According to SevenNet-l3i5 (machine-learned potential), a (10-10)-oriented hexagonal UHg2 surface [P6/mmm] (13.2 Å film) has an E_surf of 0.87 J m⁻².